a-Si$_3$N$_4$ (4.3 NH$_2$/nm², 4.3 NH/nm²) vs. a-SiO$_2$ (4.1 OH/nm²), initial uptake of HfCl4 after the inhibitor (dimethylamino)trimethylsilane (100 Pa; a layer with a one-molecule gap in each cell wherever it stays), partial pressure of the precursor: 10 Pa
functional: transition-state theory on optB88-vdW//r2SCAN+rVV10 (no better than guessing on published processes)
remark: r2SCAN+rVV10 missed its lab check on sticking probabilities; first steps on ideal surfaces, not a film's selectivity; one patch of a glass that a learned potential made; the slab has a lower form; this approach missed its lab check on selectivity; uptake on Si3N4 may be too high; uptake on SiO2 may be too high
orders of magnitude by which the uptake rate on Si$_3$N$_4$ exceeds that on SiO$_2$ at 150 °C: 0.4
orders of magnitude by which the uptake rate on Si$_3$N$_4$ exceeds that on SiO$_2$ at 250 °C: 1.0